Simulation summary

Task: estimate the PBEsol ΔSCF on r²SCAN+rVV10 geometries result for a C atom (bonded to 3 H and C; 1.6 Å above the adsorbate-free surface's top heavy atom) of intact adsorbed Hf(NEt2)4 on hydroxyl-covered monoclinic HfO₂(1̄11) with OH densities of 2.3 nm⁻² (terminal) and 2.3 nm⁻² (bridging) (adsorbate coverage of 0.57 per nm²) (remark: its lab check passed, but had no case like this; at best metastable, as a reacted form is lower).
Answer: C 1s binding energy (referenced to the vacuum level of the adsorbate-free surface, calibrated to one measured line) 289.70 eV